{"compound": "HfO2", "space_group": "Pca21", "system": "Mg on Hf's site next to Si on Hf's site, charge -3, C1 symmetry, local vibrational mode: the 2nd highest of 2, mainly a stretch of O-Si", "method": "PBEsol at r²SCAN's lattice", "remark": "its lab check passed, but had no case like this; may lie within the host's longitudinal optical band", "vibrational frequency in the harmonic approximation [cm^-1]": 773}
{"compound": "uncovered (110) face of molybdenum", "system": "band of the bend of CH bonded to two C and Co (mixed with the C-C stretch of CH bonded to two C and Co; the highest in wavenumber of 6 such; 2 modes per cell) at the reacting site after the step CoCp(CO)2 → Co(C5H5)(CO)* + CO*, 1.1 nm² cell", "method": "PBEsol", "remark": "such values missed their lab check in r2SCAN+rVV10; the product may have lower forms", "intensity-weighted mean harmonic frequency [cm^-1]": 1388}
{"compound": "α-cristobalite SiO2(101) with 4.9 single silanols per nm²", "system": "band of the O-H stretch of weakly hydrogen-bonded OH bonded to Si (2 modes per cell) at the reacting site before the step Zn-O-H* + HfCl4 → Zn-O-HfCl3* + HCl (earlier: ZnMe2 binds at O-H and loses Me as CH4, then H2O replaces the grafted group's Me with OH, releasing CH4), 1.6 nm² cell", "method": "rev-vdW-DF2", "remark": "such values missed their lab check in r2SCAN+rVV10", "intensity-weighted mean harmonic frequency [cm^-1]": 3534}
{"compound": "p(2×2)-O on Ru(0001) at a quarter monolayer in hcp hollows", "system": "band of the Ru-C stretch of CH bonded to two C and Ru (mixed with the antisymmetric Ru-C stretch of C bonded to two C and three Ru; one mode per cell) at the reacting site after the step RuCp2 → C10H9Ru* + H* (RuCp2 dissociates at a C-H bond of a ring), 1.0 nm² cell", "method": "r²SCAN+rVV10", "remark": "such values missed their lab check in r2SCAN+rVV10; the product may have lower forms", "vibrational frequency in the harmonic approximation [cm^-1]": 461, "harmonic frequency ω of the deuterated analog (D for H) [cm^-1]": 447}
{"compound": "(0001)-oriented β-Si3N4 with 6.0 OH and 6.0 NH surface species per nm²", "system": "band of the symmetric Hf-Cl stretch of Cl bonded to Hf (one mode per cell) at the reacting site after the step O-H* + HfCl4 → O-HfCl3* + HCl, 1.5 nm² cell", "method": "PBEsol", "remark": "such values missed their lab check in r2SCAN+rVV10; the product may have lower forms; less sure, as it couples to atoms that were held", "vibrational frequency in the harmonic approximation [cm^-1]": 366}
{"compound": "a-InGaZnO4 (6.9 OH/nm²)", "system": "band of the bend of OH bonded to two Zn (mixed with the bend of OH bonded to Ga; bend of OH bonded to Al and In; the higher in wavenumber of 2 such; one mode per cell) at the reacting site before the step O-H* + O-AlCl2* → (O)2AlCl* + HCl (earlier: AlCl3 monomer binds at O-H and loses Cl as HCl), 1.2 nm² cell", "method": "r²SCAN+rVV10", "remark": "such values missed their lab check in r2SCAN+rVV10; one small patch, and a learned potential made the glass; other bonds also changed, which the equation doesn't show", "vibrational frequency in the harmonic approximation [cm^-1]": 871, "harmonic frequency ω of the deuterated analog (D for H) [cm^-1]": 638}
{"compound": "4H-silicon carbide", "system": "antisite Si on the C sublattice complexed with a substitutional Ti impurity at the Si site, 4H polytype, charge +3, Cs symmetry, local vibrational mode: the highest of 6, in a phonon gap", "method": "HSE06 at r²SCAN's lattice", "remark": "its lab check passed, but had no case like this; the ground state's spin is unsure", "vibrational frequency in the harmonic approximation [cm^-1]": 725}
{"compound": "Si(100)-(2×1), with one H on each dimer atom", "system": "band of the Si-H stretch of SiH bonded to three Si (3 modes per cell) at the reacting site after the step Si-H* + Hf(OMe)4 → Si-Hf(OMe)3* + MeOH, 1.2 nm² cell", "method": "r²SCAN+rVV10", "remark": "the product may have lower forms", "intensity-weighted mean harmonic frequency [cm^-1]": 2133, "Morse-estimated fundamental ν01 [cm^-1]": 2052, "harmonic frequency ω of the deuterated analog (D for H) [cm^-1]": 1534}